1. paraelectric lead bismuth niobate: MPB, on r²SCAN with the gap of HSE06 shortest wavelength with anomalous dispersion in a waveguide 604 nm
2. monoclinic Li5NbO5 [C2/m]: MPB, on r²SCAN with the gap of HSE06 shortest wavelength with anomalous dispersion in a waveguide 702 nm
3. trigonal K2Mg2Si2O7 [P-31m]: MPB, on r²SCAN with the gap of HSE06 shortest wavelength with anomalous dispersion in a waveguide 576 nm
4. orthorhombic AgAsS2 [Pnma]: MPB, on r²SCAN with the gap of HSE06 shortest wavelength with anomalous dispersion in a waveguide 776 nm
5. monoclinic tin niobate [C2/c]: MPB, on r²SCAN with the gap of HSE06 shortest wavelength with anomalous dispersion in a waveguide 836 nm
6. monoclinic gallium telluride: MPB, on r²SCAN+rVV10 with the gap of HSE06 (remark: the shortest wavelength that was tried) shortest wavelength with anomalous dispersion in a waveguide 819 nm
7. ilmenite-type cadmium metastannate: MPB, on r²SCAN with the gap of HSE06 shortest wavelength with anomalous dispersion in a waveguide 702 nm
8. monoclinic CaGeTe2 [Pm]: MPB, on r²SCAN with the gap of HSE06 shortest wavelength with anomalous dispersion in a waveguide 1142 nm
9. cubic Zn2Ge3O8 [P4_332]: MPB, on r²SCAN with the gap of HSE06 shortest wavelength with anomalous dispersion in a waveguide 596 nm
10. K2Pb2Ti2O7 [P-3]: MPB, on r²SCAN with the gap of HSE06 shortest wavelength with anomalous dispersion in a waveguide 783 nm
11. monoclinic Mg2Te3O8 [C2/c]: MPB, on r²SCAN with the gap of HSE06 shortest wavelength with anomalous dispersion in a waveguide 703 nm
12. orthorhombic Ca2CdAs2 [Cmc2_1]: MPB, on r²SCAN with the gap of HSE06 shortest wavelength with anomalous dispersion in a waveguide 938 nm
13. tetragonal Rb2SrSnTe4 [I-42m]: MPB, on r²SCAN with the gap of HSE06 shortest wavelength with anomalous dispersion in a waveguide 979 nm
14. orthorhombic Sr3Zr2O7 [Cmcm], gap: own: MPB, on r²SCAN shortest wavelength with anomalous dispersion in a waveguide 673 nm
15. tetragonal strontium bismuth niobate [I4/mmm]: MPB, on r²SCAN with the gap of HSE06 shortest wavelength with anomalous dispersion in a waveguide 617 nm
16. tetragonal Ba5Bi2O2 [P4/mmm]: MPB, on r²SCAN with the gap of HSE06 (remark: the shortest wavelength that was tried) shortest wavelength with anomalous dispersion in a waveguide 1900 nm
17. orthorhombic CaTi2O5 [Pmmn]: MPB, on r²SCAN with the gap of HSE06 shortest wavelength with anomalous dispersion in a waveguide 599 nm
18. orthorhombic MgZn2S3 [Cmc2_1]: MPB, on r²SCAN+rVV10 with the gap of HSE06 shortest wavelength with anomalous dispersion in a waveguide 666 nm
19. rutile germania: MPB, on r²SCAN with the gap of HSE06 shortest wavelength with anomalous dispersion in a waveguide 503 nm
20. orthorhombic Cu2SiS3 [Cmc2_1]: MPB, on r²SCAN+rVV10 with the gap of HSE06 shortest wavelength with anomalous dispersion in a waveguide 734 nm
21. orthorhombic Y2W3O12 [Pbcn]: MPB, on r²SCAN with the gap of HSE06 shortest wavelength with anomalous dispersion in a waveguide 767 nm
22. monoclinic Sr3CaTi4O12 [Pm]: MPB, on r²SCAN with the gap of HSE06 shortest wavelength with anomalous dispersion in a waveguide 676 nm
23. rhombohedral PbTi(BO3)2 [R-3]: MPB, on r²SCAN with the gap of HSE06 shortest wavelength with anomalous dispersion in a waveguide 699 nm
24. hexagonal W3MoSe8 [P-6m2]: MPB, on r²SCAN+rVV10 with the gap of HSE06 (remark: the shortest wavelength that was tried) shortest wavelength with anomalous dispersion in a waveguide 965 nm
25. triclinic Ca4TiSn3Si4O20 [P-1]: MPB, on r²SCAN with the gap of HSE06 shortest wavelength with anomalous dispersion in a waveguide 633 nm
26. rhombohedral Mg3Ga2S6 [R3]: MPB, on r²SCAN+rVV10 with the gap of HSE06 shortest wavelength with anomalous dispersion in a waveguide 729 nm
27. wolframite InTaO4 [P2/c]: MPB, on r²SCAN with the gap of HSE06 shortest wavelength with anomalous dispersion in a waveguide 578 nm
28. monoclinic LaZrTa3O11 [C2]: MPB, on r²SCAN with the gap of HSE06 shortest wavelength with anomalous dispersion in a waveguide 603 nm
29. Zn2Sn3O8 [P4332]: MPB, on r²SCAN with the gap of HSE06 shortest wavelength with anomalous dispersion in a waveguide 714 nm
30. wolframite-type magnesium tungstate: MPB, on r²SCAN+rVV10 with the gap of HSE06 shortest wavelength with anomalous dispersion in a waveguide 608 nm
31. triclinic K5Na3Ta5Nb3O24 [P1]: MPB, on r²SCAN with the gap of HSE06 shortest wavelength with anomalous dispersion in a waveguide 696 nm
32. orthorhombic GaAsS3 [Cmc2_1]: MPB, on r²SCAN with the gap of HSE06 (remark: the shortest wavelength that was tried) shortest wavelength with anomalous dispersion in a waveguide 1052 nm